DFT results

Q: What does HSE06 on r²SCAN+rVV10 geometries give for a vdW trilayer of MoSe2 (AbA, bottom), WSe2 (CaC, middle) and MoSe2 (AcA, top) (stacking order: bottom → top, anions: uppercase, in-plane lattices: strained to match) (remark: not checked against measurements)?
A: The share of the conduction band minimum on layer 2 from the bottom is 0.00 % and the share of the conduction band minimum on layer 3 from the bottom is 100 %.